First-principles data

HfRbSe3 (space group No. 12) / r²SCAN+rVV10 / calculated energy band gap: 0.29 eV
Al2Ga2La (space group No. 129) / r2SCAN / calculated energy band gap: 0.00 eV
NdS3Yb (space group No. 63) / HSE06 (remark: 4f levels left out) / calculated energy band gap: 1.62 eV
Y3Pd2Au (space group Cmmm) / r2SCAN / calculated energy band gap: 0.00 eV